SnPd<sub>2</sub>AgMg<sub>2</sub> (C2/m, monoclinic) was studied in DFT-PBEsol (remark: doubtful: the reference from which the result counts may be unsound), where its energy of mixing from Mg2Pd3Sn and Mg2Ag3Sn in the P-3m1 structure equals -9.244 meV/atom.